Computed values

At the PET-OMat-S (machine-learned potential) level, tetragonal FeNi3ZnAl3 (P4mm) shows a volume of 11.9 Å3/atom.
At the r²SCAN+rVV10 level, orthorhombic W6Ag (Fmmm) (+0.8% equibiaxial strain in (100)) shows an electronic density of states near the Fermi level (within about 0.2 eV) of 0.487 states/eV per atom.